DFT results

## CH$_{3}$C(CH$_{3}$)N* → CH$_{3}$C(CH$_{2}$)N* + H* on Mo(111)
harmonic transition-state theory on optB88-vdW//rev-vdW-DF2 results
remark: the same calculation in rev-vdW-DF2 missed its lab check on barriers
log10 of the forward rate constant in s⁻¹ at 200 °C: 9.2
log10 of the forward rate constant in s⁻¹ at 300 °C: 9.9
log10 of the forward rate constant in s⁻¹ at 400 °C: 10.3
base-10 logarithm of the per-site reverse rate constant in s⁻¹ at 300 °C and unit coverages: 5.0

## the reaction CH3CHO* → CH3CO* + H* on Ru(0001)
harmonic transition-state theory on rev-vdW-DF2 results
remark: this method missed its lab check on barriers
log10 of the forward rate constant in s⁻¹ at 200 °C: 13.0
log10 of the forward rate constant in s⁻¹ at 300 °C: 13.1
log10 of the forward rate constant in s⁻¹ at 400 °C: 13.1
base-10 logarithm of the per-site reverse rate constant in s⁻¹ at 300 °C and unit coverages: 6.1
common logarithm of the reaction probability per molecule striking the surface from the gas at 300 °C: 0.0